Compound, Space group, Case, Method, Result, experiment
L12 MnPt3, Pm-3m, -, r²SCAN+rVV10, electronic density of states near the Fermi level (within about 0.4 eV) 0.689 states/eV per atom; spin polarization near EF 15.53 %; maximum local spin moment 4.086 Bohr magnetons, "ordered moment 3.64 μB (Cu3Au type, for Mn)"
Zn₃CdO₄, "Pm, No. 6", "magnesium incorporated on the zinc sublattice (MgZn) (site 1 of 3), 1 out of 12", DFT-PBEsol, cell length a 5.358 Å; unit-cell parameter b 3.295 Å; lattice parameter c 5.797 Å; average of the 4 shortest interatomic distances from the doping site 1.988 Å; change in average atomic volume 0.117 %, -
InGaAl2N4, P-42m, "neutral N interstitial, 32-atom cell, from the pure elements", DFT (LDA), defect formation enthalpy ΔHf 3.6 eV, -
Bi₂SeS₂, "Pm, No. 6", -, PBE+D3(BJ), average spacing between adjacent layers 9.286 Å, -
cubic aluminium antimonide(110) surface, -, film 17.6 angstroms in thickness, DFT-PBEsol, conduction band minimum below the vacuum level 4.2 eV, "electron affinity 3.65 eV (single crystal, (110) face, photoelectric threshold minus gap)"
MgS2, R-3m, "(11-20) surface, 5.9 Å film", vdW-DF-cx, calculated smallest valence-to-conduction band gap at the same k-point 1.406 eV, -
CSi₃(112̄0) surface, "R3m, No. 160", film 8.2 angstroms in thickness, DFT-PBEsol, workfunction 4.7 eV, -
Ta₂HfSi₆, -, "(001)-oriented slab, film thickness ca. 13 Å, {0001} surface in the underlying hexagonal setting, Sn substitution at the outermost Si positions", DFT-PBE, workfunction 3.9 eV, -